DFT results

Sc2InN3 (100) surface (C2/m), 20.4 Å thick film / PBEsol / calculated smallest direct gap 0.903 eV
LiScTe2 (11-20) surface (R3m), 6.9 Å thick film / HSE06 / calculated smallest direct gap 1.992 eV